Compound, System, Method, Remark, Result
zinc-blende ZnS(110) with a monolayer of H2S (one per top-layer Zn) that is one-third dissociated to SH and H, "surface S atom (bonded to H and Zn, and to Zn of the adsorbate; 0.1 Å below the adsorbate-free surface's top heavy atom; one of 2 alike) beside the adsorbed product of the step S-H* + ZnEt2 → S-ZnEt* + C2H6, surface concentration Γ = 0.82 nm⁻²", r2SCAN+rVV10, "the surface is metastable, as it has a lower form; the product may have lower forms", bond distance R(S–H) 1.34 angstrom; bond distance R(S–Zn) 2.30 angstrom; S–Zn bond length to the adsorbate 2.41 angstrom
hydroxylated bixbyite In2O3(111) surface with 3.4 bridging OH groups per nm², "S atom (in SH; bonded to H, and to 2 In of the surface) of the adsorbed product of the step OH* + H2S → SH* + H2O, surface concentration Γ = 0.56 nm⁻²", r2SCAN+rVV10, the product may have lower forms, bond distance R(S–H) 1.34 angstrom; min. S-In bond length (to surface) 2.68 angstrom; longest S–In(surf) bond length 2.73 angstrom; height relative to the topmost heavy atom of the surface before adsorption 0.6 angstrom